crystal & case & method & remark & reaction enthalpy at 298 K [eV] \\
\hline
reaction Co(iPr-amd)2(g) + 2 SiH4(g) → CoSi2(s) + 2 CH3CH(CH3)NC(CH3)NC(CH3)CH3(g) + 5 H2(g) & iPr-amd: N,N'-diisopropylacetamidinate & ωB97M-V with measured sublimation enthalpies and rev-vdW-DF2's formation energy of the solid & this method missed its lab check & -0.76 \\
reaction MoO2(acac)2(g) + 4/3 BH3(g) → Mo(s) + 4/3 BH2OC(CH3)(CHC(CH3)(O))(g) + 10/3 CO(g) + 3 H2(g) & acac: acetylacetonate & ωB97M(2) with measured sublimation enthalpies & the same calculation in ωB97M-V missed its lab check & 1.61 \\
the reaction Rh(acac)(CO)2(g) → Rh(s) + CH2C(OH)CHCO(g) + 1/2 C2H2(g) + 2 CO(g) + H2(g) & acac: acetylacetonate & CCSD(T) with measured sublimation enthalpies & - & 3.96 \\
the reaction Ti(N(CH3)2)2Cl2(g) + 2 Al(CH3)3(g) + 3/2 H2(g) → TiAl(s) + Al(CH3)Cl2(g) + 2 CH3NCH2(g) + 5 CH4(g) & - & ωB97M-V with measured sublimation enthalpies and rev-vdW-DF2's formation energy of the solid & this method missed its lab check & -0.87 \\
reaction 5 Al(CH3CH(CH2)CH3)3(g) + Ni(tmeda)Cl2(g) → NiAl3(s) + 2 AlCl(g) + 11 CH3C(CH2)CH3(g) + 6 CH3CCH(g) + C2H2(g) + 2 HCN(g) + 35/2 H2(g) & tmeda: tetramethylethylenediamine & ωB97M-V with measured sublimation enthalpies and rev-vdW-DF2's formation energy of the solid & this method missed its lab check & 29.09 \\
the reaction TaCp(CO)4(g) + 2 SiH3N(CH3)2(g) → TaSi2(s) + 2 CH3NCH2(g) + 5/2 C2H4(g) + 4 CO(g) + 3/2 H2(g) & - & CCSD(T) with measured sublimation enthalpies and rev-vdW-DF2's formation energy of the solid & - & 3.08 \\
5 Ti(CH3)Cl3(g) + 3 SiCl4(g) + 16 H2(g) → Ti5Si3(s) + 5 CH4(g) + 27 HCl(g) & - & ωB97M-V with measured sublimation enthalpies and rev-vdW-DF2's formation energy of the solid & this method missed its lab check & 13.39 \\
the reaction Cu(hfac)(vtms)(g) + 1/2 HCOOH(g) → Cu(s) + Hhfac(g) + vtms(g) + 1/2 CO2(g) & Hhfac: hexafluoroacetylacetone (enol), hfac: hexafluoroacetylacetonate, vtms: vinyltrimethylsilane, SiC5H12 & ωB97M-V with measured sublimation enthalpies & this method missed its lab check & -0.06 \\
the reaction TiF4(g) + 7/2 SiHCl3(g) + 4 H2(g) → TiSi2(s) + SiHF3(g) + 1/2 SiF2(g) + 21/2 HCl(g) & - & CCSD(T) with measured sublimation enthalpies and rev-vdW-DF2's formation energy of the solid & - & 6.53 \\
reaction Ru(Me-amd)2(CO)2(g) + 3/2 SiH4(g) → Ru(s) + 3/2 SiH3N(C(CH3)(NCH3))(CH3)(g) + 1/2 C2H6(g) + CH2NH(g) + 2 CO(g) & Me-amd: N,N'-dimethylacetamidinate & ωB97M(2) with measured sublimation enthalpies & the same calculation in ωB97M-V missed its lab check & 0.93 \\
reaction Ni(EtCp)2(g) + 2 CH3OH(g) → Ni(s) + 2 HCHO(g) + 7 C2H2(g) + 4 H2(g) & - & ωB97M-V with measured sublimation enthalpies & this method missed its lab check & 16.93 \\
reaction 3/2 [Cu(iPr-amd)]2(g) + 4 Al(CH3)3(g) → Cu3Al(s) + 3 Al(iPr-amd)(CH3)2(g) + 3 C2H4(g) + 3 H2(g) & iPr-amd: N,N'-diisopropylacetamidinate & ωB97M-V with measured sublimation enthalpies and rev-vdW-DF2's formation energy of the solid & this method missed its lab check & -3.82 \\
reaction Ir(C2H4)2Cp(g) + 9/16 N2H4(g) → Ir(s) + 7/8 CpH(g) + 7/4 C2H4(g) + 9/8 HCN(g) + 15/16 H2(g) & - & ωB97M-V with measured sublimation enthalpies & this method missed its lab check & 0.89 \\
W(CH3)6(g) + 6 H2O(g) → W(s) + 6 CO(g) + 15 H2(g) & - & CCSD(T) with measured sublimation enthalpies & - & 5.46 \\
the reaction 5 MoCl5(g) + 3/2 Si2Cl6(g) + 17 H2(g) → Mo5Si3(s) + 34 HCl(g) & - & ωB97M(2) with measured sublimation enthalpies and rev-vdW-DF2's formation energy of the solid & the same calculation in ωB97M-V missed its lab check & -0.08 \\
the reaction CoCp(CO)2(g) + 4 O3(g) → Co(s) + 7 CO2(g) + 5/2 H2(g) & - & ωB97M(2) with measured sublimation enthalpies & the same calculation in ωB97M-V missed its lab check & -31.70 \\